Simulation summary

## Ni3Si [Pm-3m], Ru migration by the interstitial mechanism
RPBE on r2SCAN geometries results
remark: not checked against measurements
ΔE (true interstitial − most stable form, on a host atom's site): 0.86 eV